{"compound": "V7Mn8Si", "space_group": "Pm-3m", "method": "DFT (r2SCAN)", "growth of the moments for 1% more volume [%]": 1.72}
{"compound": "MnCu4Ga", "space_group": "P-3m1", "system": "(01-13) surface", "method": "DFT (r2SCAN)", "work function [eV]": 4.54}
{"compound": "(10-13)-oriented hexagonal C4 Re3 Sc1 V2 surface", "space_group": "#194", "method": "DFT (r2SCAN)", "surface energy [J/m2]": 2.85}
{"compound": "TaMnAl", "space_group": "Imma", "method": "DFT (r2SCAN)", "magnetisation μ0M in r2SCAN [T]": 0.00}
{"compound": "tetragonal Co3 Ga2", "space_group": "#139", "method": "r²SCAN+rVV10", "density [g/cm³]": 9.10, "energy above competing phases [meV/atom]": 42, "cohesive energy [eV/atom]": 4.33, "states at Fermi level [per eV per atom]": 0.55}
{"compound": "triclinic Ga2 Ge1 Mg1 O6", "space_group": "#2", "method": "DFT (r2SCAN)", "formation energy [eV/atom]": -2.21}
{"compound": "TmScS3", "space_group": "R3c", "method": "DFT (r2SCAN)", "shear modulus [GPa]": 35, "Young's modulus [GPa]": 92}
{"compound": "BaCu2S2", "space_group": "P-3m1", "method": "DD-r²SCANH with spin-orbit coupling", "excess of the least direct gap over the band gap by DD-r2SCANH [eV]": 0.23}
{"compound": "trigonal Co1 Mn2 Sn1 Ti2", "space_group": "#164", "method": "DFT (r2SCAN)", "shear modulus [GPa]": 57, "Young's modulus [GPa]": 146}
{"compound": "tetragonal H6 Sc1 Y2", "space_group": "#139", "method": "the RPA on formation and cohesion (on r²SCAN's orbitals)", "formation energy by the RPA [eV per atom]": -0.71, "cohesive energy by the RPA [eV per atom]": 3.65}
{"compound": "orthorhombic In2 Se5 Si1", "space_group": "#58", "method": "r²SCAN+rVV10", "density [g/cm³]": 4.73, "energy above competing phases [meV/atom]": 22, "cohesive energy [eV/atom]": 3.54}
{"compound": "hexagonal P4 Ru3", "space_group": "#187", "method": "r²SCAN+rVV10", "formation energy [eV/atom]": -0.38}
{"compound": "CoRu2", "space_group": "P-3m1", "method": "DFT (r2SCAN)", "shear modulus [GPa]": 128, "Young's modulus [GPa]": 334}
{"compound": "LaHfNbO5", "space_group": "Pbam", "method": "DFT (r2SCAN)", "density [g/cm³]": 7.43, "energy above competing phases [meV/atom]": 155, "cohesive energy [eV/atom]": 7.20}
{"compound": "triclinic Mo1 O7 V2", "space_group": "#2", "method": "r²SCAN+U+rVV10", "remark": "the magnetic order is undecided", "largest atomic moment [μB]": 0.94, "magnetisation [T]": 0.22, "lead of parallel spins over the best other order [meV per magnetic atom]": 0.0}
{"compound": "Rb2KZrSeClF4", "space_group": "I4mm", "method": "hybrid DFT (HSE06)", "theoretical least direct gap [eV]": 4.83, "theoretical band gap with spin-orbit coupling [eV]": 4.70}
{"compound": "monoclinic Sb1 Sc2 Te3", "space_group": "#11", "method": "r²SCAN+rVV10", "formation energy [eV/atom]": -1.17}
{"compound": "triclinic Cu3 Ni1 O4", "space_group": "#2", "method": "r²SCAN+U", "formation energy [eV/atom]": -0.87}
{"compound": "monoclinic Mn2 Se1 Te2", "space_group": "#12", "method": "r²SCAN+rVV10", "largest atomic moment [μB]": 4.05, "magnetisation [T]": 0.00, "size of the spin polarisation at Fermi level [%]": 0.00, "lead of parallel spins over the best other order [meV per magnetic atom]": -30}
{"compound": "tetragonal B6 Ca2 O11", "space_group": "#100", "method": "DD-r²SCANH", "excess of the least direct gap over the band gap by DD-r2SCANH [eV]": 0.28}
{"compound": "tetragonal Si3 W5", "space_group": "#140", "method": "DFT (r2SCAN)", "excess of the states just below the Fermi level over those just above [%]": -27, "density of states on the side that has fewer [per eV per atom]": 0.39}
{"compound": "orthorhombic Ca7 Cl2 Cs3 F15", "space_group": "#65", "method": "DFT (r2SCAN)", "formation energy [eV/atom]": -3.81}
{"compound": "orthorhombic As1 Co1", "space_group": "#62", "system": "double counting: fixed, bands: pbesol, kelvin: 600", "method": "PBEsol+DMFT at 600 K with a fixed double counting", "magnetic ions' share of the states at the poorer edge of the gap by DMFT, taken as 0 if there is no gap or a wide band sets it [%]": 0.00}
{"compound": "(001)-oriented monoclinic Bi1 Fe1 Mo1 O7 Sb1 surface", "space_group": "#9", "method": "r²SCAN+rVV10", "remark": "may be polar", "surface energy [J/m2]": 0.76}
{"compound": "tetragonal N2 O14 Se3 Zr10", "space_group": "#119", "method": "hybrid DFT (HSE06)", "theoretical band gap [eV]": 0.39}
{"compound": "tetragonal Al1 Co1 Cr1 Fe1", "space_group": "#129", "method": "DFT (r2SCAN)", "theoretical band gap [eV]": 0.00}
{"compound": "trigonal Ba1 Ca2 O3", "space_group": "#143", "method": "DFT (r2SCAN)", "volume [Å³/atom]": 16.6}
{"compound": "CaPtOF2", "space_group": "Ama2", "method": "DFT (r2SCAN)", "net magnetic moment [μB/atom]": 0.00}
{"compound": "triclinic La2 O4 Si1", "space_group": "#1", "method": "DFT (r2SCAN)", "theoretical least direct gap [eV]": 1.44}
{"compound": "zinc-blende MnN", "space_group": "F-43m", "system": "double counting: fixed, bands: pbesol, kelvin: 600", "method": "PBEsol+DMFT at 600 K with a fixed double counting", "magnetic ions' share of the states at the poorer edge of the gap by DMFT, taken as 0 if there is no gap or a wide band sets it [%]": 0.00}
{"compound": "Ta2Bi2O", "space_group": "P4/nmm", "method": "r²SCAN+rVV10", "net magnetic moment [μB/atom]": 0.00}
{"compound": "orthorhombic Si3 Sr1 W5", "space_group": "#51", "method": "DFT (r2SCAN)", "formation energy [eV/atom]": -0.16}